Li2Mn3B2 (space group #55)
functional: PBE
mean atomic volume: 10 A^3/atom